compound; space group; system; method; remark; surface energy [J/m2]
C40 CrSi2; -; (0001) surface plane, 6.3 Å film; LDA; doubtful: it includes the strain energy of another functional's geometry; 2.25
delta′-NbN; P63/mmc; (11-20) surface, 4.4 Å film; PET-OMAD-S (machine-learned potential); -; 2.49